crystal & symmetry & method & E$_{form}$ [eV/atom] \\
\hline
SrCaSn$_{2}$O$_{6}$ & P4/mmm & PBE & -2.15 \\